Computed values

Crystal; Symmetry; System; Functional; Remark; Specific surface energy [J m-2]
Sc4Pt2Ag; R-3m; (0001) slab, film thickness 22.2 Å; r2SCAN meta-GGA; -; 1.10
U3Si; I4/mcm; (101) surface, 7.3 Å film; HSE06 hybrid DFT; doubtful: it includes the strain energy of another functional's geometry; 1.86
NbWMo2; Immm; (100) surface, 9.5 Å film; DFT (PBEsol); -; 3.77
TiNbSi4; C2/m; (001) slab, film thickness 21.5 Å; r2SCAN meta-GGA; -; 1.59
In2AlNAs2; P3m1; (11-20) slab, film thickness 5.9 Å; PET-MAD-S 1.6 (machine-learned potential); -; 0.66
Ca2Pd; P-62m; (10-10) slab, film thickness 20.5 Å; r2SCAN meta-GGA; -; 0.51
LaRh4In6; I-42m; (001) slab, film thickness 14.9 Å; PET-MAD-S 1.6 (machine-learned potential); -; 1.31
Co6Ga5Ge; Cmmm; (010) surface, 6.0 Å film; PET-OMat-S (machine-learned potential); -; 1.20
BaInP; Pnma; (100) surface, 3.8 Å film; HSE06 hybrid DFT; doubtful: it includes the strain energy of another functional's geometry; 0.52
V3AsN; Cmcm; (110) slab, film thickness 11.7 Å; vdW-DF3-opt1; doubtful: it includes the strain energy of another functional's geometry; 2.14
CaPd4Sn2; I4/mcm; (101) slab, film thickness 5.8 Å; r2SCAN meta-GGA; -; 1.06
CaFeNiAs2; I-4m2; (100) slab, film thickness 7.9 Å; PET-OMat-S (machine-learned potential); not the ground state; 0.93